First-principles data

Compound; Space group; Case; Functional; Energy relative to the unstrained structure [meV atom⁻¹]; ⟨σ∥⟩ (tension positive) [GPa]
In2Ga2As3P; P3m1; +3% biaxial strain in the (10-10) plane, other dimensions held; PET-OMAD-S (machine-learned potential); 18.94; 3.800